First-principles data

PBEsol gives LaSc2O4 (Cmcm) (remark: without LO-TO splitting) an ω_max(Γ) of 513 cm-1.
SevenNet-0 (machine-learned potential) gives Ag2CaGeO4 (I222) (remark: without LO-TO splitting) an ω_max(Γ) of 616 cm-1.
PET-OMat-S (machine-learned potential) gives AgCr6Se8 (R-3) (remark: without LO-TO splitting) an ω_max(Γ) of 353 cm-1.
r2SCAN+D3(BJ) gives C14H16Cu2N8S4 (P-1) (1.5 GPa) (remark: without LO-TO splitting) an ω_max(Γ) of 3600 cm-1.
PBEsol gives ZnFeHf4 (P4/mmm) (remark: without LO-TO splitting) an ω_max(Γ) of 184 cm-1.
PET-MAD-S 1.6 (machine-learned potential) predicts that Zn5Hg3S6Se2 (P3m1) (remark: without LO-TO splitting) has an ω_max(Γ) of 330 cm-1.
MACE-MPA-0 (machine-learned potential) predicts that NiCuTi4 (P4/mmm) (remark: without LO-TO splitting) has an ω_max(Γ) of 297 cm-1.
GFN1-xTB (tight binding) gives Cu8Au (I4/mmm) (remark: without LO-TO splitting) an ω_max(Γ) of 141 cm-1.